Computed values

* orthorhombic PdCo2B (space group Pnma, #62): DFT-PBE calculated energy band gap 0.00 eV
* cubic K4SnS4 (space group P-43m, #215), +1.5% biaxial strain in the (001) plane: r2SCAN+D3(BJ) calculated energy band gap 2.16 eV
* monoclinic AlB3N3P (space group Cm, #8): DFT (LDA) calculated energy band gap 0.00 eV
* HfSnS2Se2, two-dimensional crystal, +1% uniaxial strain along a shortest lattice vector: HSEsol calculated energy band gap 0.29 eV